Simulation summary

At the DFT (PBEsol) level, the (10-10) surface of FeSi (iron monosilicide) (P63/mmc) (slab thickness = 4.8 Å) shows a density of states within about 0.2 eV of the Fermi level of 1.005 states/eV per atom, a spin polarisation near the Fermi level of -24.92 % and a largest spin moment on one atom of 0.640 μB.
According to PBE+D3(BJ), a sheet of MoWSSe3 (Cm) (1L) has a hole mass (harmonic mean over directions) of 0.548 m_e.
According to PBE+D3(BJ), a sheet of GeSe2 (germanium diselenide) has an electron affinity of 4.35 eV.
At the DFT (PBE) level, the (111) surface of Cs2PtI6 (cesium platinum iodide) (Fm-3m) (slab thickness = 6.5 Å) (remark: doubtful: it includes the strain energy of another functional's geometry) shows a surface energy of 0.04 J/m2.
At the DFT-LDA level, the La4N2S3(100) surface (Pnnm) (slab thickness = 6.8 Å) (remark: doubtful: the cells may differ in a second way, such as a distortion that only some of them made, so their differences needn't come from the stated change) shows an electron affinity of 3.53 eV.
At the HSE06@PBE level, tantalum niobium oxide (TaNbO5) (Cm) shows a theoretical smallest direct gap of 4.751 eV.
According to DFT (PBEsol), an Ag-for-Hg substitution (Ag_Hg) in mercury manganese oxide (HgMnO3) (Pm-3m) (25% Ag-doped) (remark: doubtful) has a density of states within about 0.4 eV of the Fermi level of 0.494 states/eV per atom and a spin polarisation near the Fermi level of 64.69 %.
According to DFT (PBE), the K2ClBr(11-20) surface (R-3m) (slab thickness = 9.2 Å) has an electron affinity of 1.67 eV.
According to HSE06 hybrid DFT, orthorhombic cobalt ditelluride (Pnnm) has a magnetic moment of 0.33 μB/atom.
According to WC, a neutral Ge-on-Hf antisite in HfGeO4 (I41/a) (24-atom cell, from the pure elements) (remark: doubtful: it includes the strain energy of another functional's geometry) has a formation energy of 8.27 eV.
According to EAM (force field), the (100) surface of Fe2Co5 intermetallic (C2/m) (slab thickness = 12.2 Å) has a surface energy of 1.98 J/m2.
According to HSE06@PBE, the (110) surface of magnesium tin phosphide (MgSnP2) (I-42d) (slab thickness = 8.4 Å) has a theoretical band gap of 1.80 eV.
At the PBE+D3(BJ) level, a sheet of niobium tungsten tin sulfide (NbWSn2S8) (Cm) (1L) shows a cleavage energy of 0.44 J/m2.
According to PW91, the (010) surface of YScInN3 (Imm2) (7.1 Å film) (remark: doubtful: it includes the strain energy of another functional's geometry) has a surface energy of 0.98 J/m2.
According to PET-OMAD-S (machine-learned potential), Cd4ZnTe5 (R3m) has a bulk modulus of 41 GPa.
At the PW91 level, the (010) surface of Co4Pd intermetallic (Immm) (slab thickness = 7.1 Å) shows a work function of 4.36 eV.
According to r2SCAN meta-GGA, rocksalt indium nitride has a theoretical band gap of 0.50 eV. When InN (P63mc) is measured, the band gap is 0.7 eV (300 K, direct).
At the DFT (PBEsol) level, the (101) surface of Bi2O2Se (bismuth oxyselenide) (I4/mmm) (slab thickness = 3.7 Å) shows an electron affinity of 3.44 eV.
At the DFT-LDA level, a sheet of SnGeSb4Te8 (Cm) (1 layer) (remark: doubtful) shows an ionization potential of 5.21 eV.
At the DFT (PBEsol) level, a neutral Ni vacancy (V_Ni) (site 2 of 3) in cobalt nickel silicide (CoNi3Si4) (Pm) (32-atom supercell) shows a mean outward shift of the defect site's first shell of neighbours of -0.046 Å and a largest shift of a host atom of 0.211 Å.
At the DFT (PBEsol) level, a sheet of MoWSO3 shows a formation energy of -1.71 eV/atom.
At the HSE06@PBE level, Al4Sb2AsP (P-42m) shows a theoretical band gap of 1.26 eV.
According to CHGNet 0.3.0 (machine-learned potential), the (110) surface of Pd (palladium) (slab thickness = 4.2 Å) has a surface energy of 1.30 J/m2. As measured, Pd (fcc, Fm-3m) has a mean surface energy of 2.1 J/m².
According to r²SCAN+rVV10, a sheet of SnHfS2Se2 (Pm) (1L) (remark: doubtful) has a work function of 6.12 eV.